Sc-Ti-Ru-Co compound ScTiRuCo (P4mm, no. 99) by r²SCAN => V/N 15 Å³ per atom
Ba-Ag-Pd compound BaAg$_2$Pd (Cmcm, no. 63) by vdW-DF2 (remark: doubtful: it includes the strain energy of another functional's geometry) => formation energy -0.4 eV atom⁻¹